First-principles data

* gaseous SnCl2(NEtMe), name: dichloro(ethylmethylamido)tin: B2GP-PLYP-D3(BJ)//ωB97X-D3(BJ) (remark: not checked against measurements; the ion is at best metastable) adiabatic ionization energy 7.87 eV
* gaseous BMe2, name: dimethylboron: B2GP-PLYP-D3(BJ)//ωB97X-D3(BJ) adiabatic ionization energy 5.99 eV